With r2SCAN meta-GGA, we obtain for NaCr₃O₈ [C2/m] a calculated E_gap of 1.48 eV. With r2SCAN meta-GGA, we obtain for HfPt3B2 [P6/mmm] a calculated E_gap of 0.00 eV. Calculations on MnFeCoPt [F4̄3m] with r2SCAN meta-GGA yield a calculated E_gap of 0.00 eV. With r2SCAN+rVV10, we obtain for Na₂Mg₇C₁₈Cl₁₆ [P3̄m1] a calculated E_gap of 0.11 eV.